Computed values

When the $\mathrm{Li_{Zr}}$ defect in m-ZrO$_2$ (charge -2, spin 1/2, about C1 symmetry, nucleus: Zr with 7 O at 2.05 to 2.27 Å, 4.77 Å from the atom with the most spin) is calculated with PBEsol on HSE06 geometries (remark: this charge is never the stable one), the ⁹¹Zr quadrupole coupling constant C$_Q$ is -25.3 MHz and the spin density integrated over the atom's Voronoi cell is 0.001 electrons.
We ran DD-PBE0 on HSE06 geometries on the $\mathrm{La_{Hf}}$–$\mathrm{Vac_{O}}$ complex in ordered Hf$_{0.5}$Zr$_{0.5}$O$_2$ (Pc) (polar orthorhombic phase, Hf and Zr in alternate (001) planes, charge 0, spin 1/2, on the O site with 2 Hf and 1 Zr at a mean 2.11 Å, about C1 symmetry, nucleus: Zr with 7 O at 2.04 to 2.27 Å, 3.53 Å from the atom with the most spin) and found that its ⁹¹Zr quadrupole coupling constant C$_Q$ is 21.4 MHz and its spin density integrated over the atom's Voronoi cell is 0.007 electrons.